Simulation summary

Cr1 O2 Pt1 (C2/m, no. 12), -2% (010) biaxial strain by CHGNet 0.3.0 (machine-learned potential) (remark: doubtful) => energy relative to the unstrained structure 7.008 meV per atom, ⟨σ_∥⟩ (tension positive) -5.199 GPa
ScInN2 (C2/m) by PET-MAD-S 1.6 (machine-learned potential) => formation energy from the elements -1.06 eV/atom
Au1 Ni1 Zn2 (Fm3̄m, no. 225) by PW91 => formation energy from the elements -0.18 eV/atom
C5 Ge1 Si4 (R3m, no. 160) by SevenNet-l3i5+D3(BJ) (machine-learned potential) => formation energy from the elements -0.16 eV/atom
Mo1 N2 W1 (P3m1, no. 156), shear strain of +4.5% between the [11̄00] and [112̄0] directions by PET-OMAD-S (machine-learned potential) => energy relative to the unstrained structure 10.40 meV per atom, shear stress 7.822 GPa
rock-salt hafnium carbide by GGA-PBEsol => density of states within about 0.2 eV of the Fermi energy 0.143 states/eV per atom
Al1 N2 Y1 (P6̄m2, no. 187) by DFT-LDA => calculated bandgap energy 0.58 eV
Mo1 N8 Ti7 (P2/m, no. 10) by revPBE (remark: doubtful: it includes the strain energy of another functional's geometry) => formation energy from the elements -1.38 eV/atom
Sn3Si3C4Ge2 (P3m1) by rev-vdW-DF2 => formation energy from the elements 0.43 eV/atom
Nb1 O14 Ta1 Y6 (C2/m, no. 12), +1.5% (010) biaxial strain by GGA-PBE (remark: doubtful) => CBM effective mass 2.59 m₀
Al2 As1 Ga1 In1 P2 Sb1 (Pm, no. 6), shear strain of +0.75% between the [001] and [010] directions by MS2 => calculated bandgap energy 0.69 eV
Al3 Ni1 Ru1 (I4mm, no. 107), +2% (110) biaxial strain by SevenNet-l3i5 (machine-learned potential) => cell volume per atom 13.7 Å3/atom
A15 V₃Al by GGA-PBEsol => formation energy from the elements -0.13 eV/atom
Hf2 S1 Se3 (P3̄m1, no. 164), P3̄m1 site ordering, fraction of unlike pairs = 12% by DFT-LDA (remark: doubtful: it includes the strain energy of another functional's geometry) => formation energy from the elements -1.43 eV/atom
Cu2 Th1 (P6/mmm, no. 191) by r²SCAN => formation energy from the elements -0.19 eV/atom
ZrTiO₄ (zirconium titanate) (I4̄m2, no. 119), -1% (001) biaxial strain by PET-OMat-S+D3(BJ) (machine-learned potential) => energy relative to the unstrained structure 2.214 meV per atom, ⟨σ_∥⟩ (tension positive) -2.727 GPa